Compound & Space group & Theory & E$_{form}$ [eV per atom] \\
\hline
P$_{2}$Se & P2$_{1}$/m & r2SCAN+rVV10 & -0.02 \\
Mn1 O12 P3 Ti1 Zn1 & Cc & r2SCAN+U & -2.49 \\
Ba2Au5Ge & Imm2 & DFT (r2SCAN) & -0.59 \\
Y2MoRu3 & R-3m & DFT (r2SCAN) & -0.29 \\
CsAuP & Cmce & r2SCAN+rVV10 & -0.59 \\
K$_{2}$Cu$_{3}$PdF$_{12}$ & C2 & DFT (r2SCAN) & -2.05 \\
LaCr$_{3}$Ti$_{4}$O$_{12}$ & Im-3 & r2SCAN+U & -2.96 \\
Mg$_{2}$PdGa & P2$_{1}$/m & DFT (r2SCAN) & -0.47 \\
Sr2NiIr2 & Immm & DFT (r2SCAN) & -0.26 \\
La$_{6}$Co$_{2}$Ir & P-31m & r2SCAN+rVV10 & -0.13 \\
Cr2P & Pnma & DFT (r2SCAN) & -0.38 \\
C$_{15}$H$_{19}$CoO & P-1 & r2SCAN+rVV10 & -0.07 \\
BaNiIn$_{4}$ & Pmma & DFT (r2SCAN) & -0.39 \\
SrZn4 & I4/mmm & DFT (r2SCAN) & -0.24 \\
RbMgAcBr6 & P-31c & r2SCAN+rVV10 & -2.00 \\
CsIrTaO6 & Imma & DFT (r2SCAN) & -1.93 \\
CaGdCuSe2S & Cmcm & DFT (r2SCAN) & -1.77 \\
La3AsS6 & Cmc21 & r2SCAN+rVV10 & -1.90 \\
RhSbAs & P2$_{1}$/c & DFT (r2SCAN) & -0.56 \\
BaPd(IO$_{3}$)$_{4}$ & P1 & DFT (r2SCAN) & -0.73 \\
K$_{5}$VO$_{4}$F$_{2}$ & Amm2 & DFT (r2SCAN) & -2.52 \\
CaCu2ZnSi & Imm2 & DFT (r2SCAN) & -0.26 \\
HoPdGa & Pnma & DFT (r2SCAN) & -0.96 \\
KRuRhAs2 & I-4m2 & DFT (r2SCAN) & -0.65 \\